Computed values

Q: What does r2SCAN+rVV10 give for bis(cyclopentadienyl)nickel adsorbed on bare Cu(111) surface (cell footprint 0.88 nm²)?
A: The adsorption-induced dipole moment per cell, positive if its positive end points away from the surface is 0.62 e Å, the adsorbate-induced work function shift is -1.27 eV and the zero-point energy correction to the adsorption energy is 0.00 eV.

Q: What does r2SCAN+rVV10 give for H2 adsorbed on TiN(111), with a full layer of O in the places of the next N, and H on one O in three, carrying the product of O-H* + Ru(EtCp)(NC4H4) → O-Ru(EtCp)* + pyrrole (cell footprint 0.93 nm²) (remark: the precursor's own reaction is doubtful)?
A: The adsorption-induced dipole moment per cell, positive if its positive end points away from the surface is -0.02 e Å, the adsorbate-induced work function shift is 0.03 eV, the zero-point energy correction to the adsorption energy is 0.06 eV and the harmonic ΔS of adsorption at 250 °C and 1 bar is -78 J/(mol K).

Q: What does r2SCAN+rVV10 give for bis(cyclopentadienyl)ruthenium adsorbed on model Ru native oxide: disordered RuO2 overlayer on Ru(0001), 3.8 OH per nm² (cell footprint 1.57 nm²) (remark: one patch of a glass that a learned potential made)?
A: The adsorption-induced dipole moment per cell, positive if its positive end points away from the surface is 0.52 e Å, the adsorbate-induced work function shift is -0.60 eV, the zero-point energy correction to the adsorption energy is 0.03 eV and the harmonic ΔS of adsorption at 250 °C and 1 bar is -167 J/(mol K).

Q: What does r2SCAN+rVV10 give for tris(methylcyclopentadienyl)yttrium adsorbed on amorphous SiO2 with 4.1 OH per nm² (1.45 nm² cell) (remark: one patch of a glass that a learned potential made; the slab has a lower form)?
A: The adsorption-induced dipole moment per cell, positive if its positive end points away from the surface is -0.29 e Å, the zero-point energy correction to the adsorption energy is 0.06 eV and the harmonic ΔS of adsorption at 250 °C and 1 bar is -222 J/(mol K).

Task: estimate the r2SCAN+rVV10 result for H2 adsorbed on β-Si3N4(0001) with 6.0 OH and 6.0 NH per nm², carrying the product of Ru(chd)(CO)3 → Ru(chd)(CO)2* + CO (cell footprint 1.50 nm²) (remark: the reference surface relaxed to a lower form; the slab has a lower form).
Answer: adsorption-induced dipole moment per cell, positive if its positive end points away from the surface 0.01 e Å, zero-point energy correction to the adsorption energy 0.06 eV and harmonic ΔS of adsorption at 250 °C and 1 bar -75 J/(mol K)

Q: What does r2SCAN+rVV10 give for (cyclopentadienyl)tris(dimethylamido)hafnium adsorbed on bare a-HfO2 (cell footprint 1.19 nm²) (remark: crowded by its periodic images; one patch of a glass that a learned potential made)?
A: The adsorption-induced dipole moment per cell, positive if its positive end points away from the surface is 0.51 e Å, the zero-point energy correction to the adsorption energy is 0.21 eV and the harmonic ΔS of adsorption at 250 °C and 1 bar is -305 J/(mol K).

Q: What does r2SCAN+rVV10 give for H2 adsorbed on amorphous WO3 with 4.1 OH per nm² (a model of tungsten's native oxide), carrying the product of MoF6 → MoF5* + F* (1.46 nm² cell) (remark: one patch of a glass that a learned potential made; the precursor's own reaction is doubtful)?
A: The adsorption-induced dipole moment per cell, positive if its positive end points away from the surface is 0.04 e Å, the zero-point energy correction to the adsorption energy is 0.07 eV and the harmonic ΔS of adsorption at 250 °C and 1 bar is -83 J/(mol K).

Task: estimate the r2SCAN+rVV10 result for tetraisopropoxohafnium adsorbed on Si(100)-(2×1) with two H per dimer, one on each dimer atom (cell footprint 2.36 nm²).
Answer: adsorption-induced dipole moment per cell, positive if its positive end points away from the surface 0.44 e Å, zero-point energy correction to the adsorption energy 0.02 eV and harmonic ΔS of adsorption at 250 °C and 1 bar -222 J/(mol K)

Task: estimate the r2SCAN+rVV10 result for H2 adsorbed on amorphous Ta2O5 surface with 4.7 OH per nm², after Ru(cymene)(chd) adsorption via H transfer from O-H* to chd, giving O-Ru(cymene)(chd·H)* (cell footprint 1.27 nm²) (remark: one patch of a glass that a learned potential made; the slab has a lower form).
Answer: adsorption-induced dipole moment per cell, positive if its positive end points away from the surface 0.01 e Å, zero-point energy correction to the adsorption energy 0.07 eV and harmonic ΔS of adsorption at 250 °C and 1 bar -85 J/(mol K)

Task: estimate the r2SCAN+rVV10 result for imidazole adsorbed on bare Ru(0001) surface (cell footprint 1.01 nm²).
Answer: adsorption-induced dipole moment per cell, positive if its positive end points away from the surface 0.59 e Å, adsorbate-induced work function shift -1.07 eV, zero-point energy correction to the adsorption energy -0.02 eV and harmonic ΔS of adsorption at 250 °C and 1 bar -199 J/(mol K)